Simulation summary

We ran r2SCAN with HSE06's shift on glassy titanium niobium oxide (Ti0.63Nb0.37O2.185) (remark: a learned potential made the glass) and found that its calculated Tauc gap is 4.02 eV and its refractive index at 633 nm is 2.361. When glassy hafnium magnesium oxide (Hf0.7Mg0.3O1.7) is calculated with r2SCAN with HSE06's shift (remark: a learned potential made the glass), the calculated Tauc gap is 5.54 eV and the refractive index at 633 nm is 2.000. When glassy Hf28.8Al4Zr3.2O51.8N12.2 is calculated with r2SCAN with HSE06's shift (remark: a learned potential made the glass), the calculated Tauc gap is 3.94 eV and the refractive index at 633 nm is 2.205. We ran r2SCAN with HSE06's shift on glassy hafnium aluminum silicon oxide (Hf0.5Al0.39Si0.11O1.805) (remark: a learned potential made the glass) and found that its calculated Tauc gap is 5.77 eV and its refractive index at 633 nm is 1.879.